- reduced-density amorphous InGaZnO$_4$ (ρ = 4.75 g cm⁻³), Zn atom (bonded to 4 O; 2.75 Å from the defect) at an O vacancy holding one H (charge -1; as H on metal; the missing O was bonded to 1 Ga and 2 Zn; nearest metals Ga at 1.8 Å, Zn at 2.3 Å, Zn at 2.7 Å, In at 3.1 Å and Ga at 3.8 Å): HSE06 on r2SCAN geometries (remark: such values missed their lab check; a learned potential made the glass; metals trap two of the electrons, and in HSE06 such forms are almost never as stable as charge +1) ⁶⁷Zn quadrupolar coupling constant C_Q 26.7 MHz